First-principles data

## cubic ordered Mg$_{0.75}$Cd$_{0.25}$Te (space group No. 215), Re-for-Mg substitution (Re$_\text{Mg}$), an ordered alloy
r2SCAN+rVV10 results
remark: the spin is unsure
number of unpaired electrons in the +3 charge state: 2
number of unpaired electrons in the -1 charge state: 4

## C-type Y$_2$O$_3$, Ca–Ge defect pair (Ca$_\text{Y}$–Ge$_\text{Y}$), charge 0, on the Y site with 6 O at 2.25 to 2.33 Å, atom: O with 1 Ge at 1.80 Å, 2 Y at 2.48 Å and 1 Ca at 2.62 Å, 1.8 Å from the defect
HSE06 ΔSCF on r2SCAN geometries results
remark: such values missed their lab check
O 1s XPS chemical shift relative to the defect-free host: 0.87 eV